Computed values

* Al5 O12 Y3 (space group Ia-3d, no. 230), Be interstitial migration, garnet, +2 charge state: DFT-r2SCAN migration barrier (in all three dimensions) 1.00 eV
* Ag3NSeO3 (space group R3c), (0001) surface, ending in half a plane of Ag over 3 O, from the bulk band edges: DFT-r2SCAN ionization energy 6.08 eV
* quartz-type GeO2, substitutional Si on the Ge site next to substitutional F on the O site (Si_Ge–F_O): DFT-HSE06 net spin moment (charge +1) 0 μB
* Hf2 S1 Se3 (space group P-3m1, no. 164): r²SCAN+rVV10 exfoliation energy 18.3 meV/Å², exfoliation energy 73 meV/atom, layer ionisation energy 6.02 eV, layer electron affinity 5.03 eV
* I4 O3 W2 (space group P2/m, no. 10): r²SCAN+U+rVV10 layer spacing in the crystal 8.21 Å, shortest contact between layers 3.96 Å
* alpha-YSF (space group P4/nmm), interstitial S: r²SCAN with HSE06 band edges (remark: further charges may be stable) transition level above valence band (+1/0) 0.82 eV, transition level below conduction band (+1/0) 1.46 eV
* Cu3 P1 S4 (space group Pmn21, no. 31), substitutional Cd on the Cu site (Cd_Cu), site 2a at 0 0.15 0, in the growth that favours it most: r²SCAN with HSE06 band edges formation energy with Fermi level at valence band top (charge +1) 0.12 eV
* Al2 Ca1 Te4 (space group P4/nbm, no. 125), antisite Ca on the Al sublattice (Ca_Al), site 2d at 0.75 0.25 0.5, in the growth that favours it most: r²SCAN+rVV10 with HSE06 band edges (remark: further charges may be stable) formation energy with Fermi level at valence band top (charge 0) 1.91 eV, formation energy with Fermi level at valence band top (charge -1) 2.18 eV
* Hf3 O8 Zr1 (space group P-1, no. 2), substitutional Nb on the Hf site (Nb_Hf), site 2i at 0.22 0.21 0.98: DFT-HSE06 (remark: further charges may be stable) transition level above valence band (+1/0) 3.54 eV, transition level below conduction band (+1/0) 1.97 eV, transition level above valence band (0/-1) 4.28 eV, transition level below conduction band (0/-1) 1.23 eV
* MgHg4Se5 (space group I-4m2), (103) surface, ending in Hg over Se, Hg, Se, Hg, Se and Mg: r²SCAN+rVV10 work function 4.42 eV
* wurtzite GaN, substitutional In on the Ga site next to substitutional Ca on the Ga site (In_Ga–Ca_Ga): DFT-HSE06 (remark: shallow levels aren't counted) highest stable charge 1 e, lowest stable charge -1 e
* TlPrTe2 (space group R-3m), (0001) surface, ending in half a plane of Tl over Te: r²SCAN+rVV10 (remark: 4f levels left out) tensile surface stress averaged over directions 0.2 N/m